DFT results

Calculations on a defect pair of substitutional Ge and a monovacancy in silicon-I (charge -1, spin 3/2, about C3v symmetry, nucleus: Si with 3 Si at 2.35 to 2.37 Å and 1 Ge at 2.44 Å, 4.37 Å from the atom with the most spin, mean of 3 alike) with hybrid DFT (HSE06) (remark: the ground state is unsure; the isotropic part lacks core polarization) yield an isotropic ²⁹Si hyperfine coupling a of -12.7 MHz and an axial ²⁹Si hyperfine coupling b (A∥ = a + 2b) of -2.36 MHz.